DFT results

interstitial B at the metastable form of the coincidence interface of C54 TiSi2(001) with N-terminated wurtzite AlN(000-1), a single solute atom per 0.79 nm², 4:9 in-plane cell ratio, misoriented by 0.1°, AlN strained 2.5%/1.9%, shortest axis taken as a and longest as c | DFT-PBEsol (remark: not checked against measurements; an idealized interface, with no sites tried inside the AlN; the clean interface may be only metastable) | interstitial segregation energy from bulk TiSi2 at the lowest-energy segregation site (negative if exothermic) -1.07 eV